Within HSE06 hybrid DFT, CaHBr in P4/nmm is found to have a calculated band gap of 5.20 eV.
Within r2SCAN meta-GGA, Cs2F6Hf in P-3m1 is found to have a calculated band gap of 8.27 eV.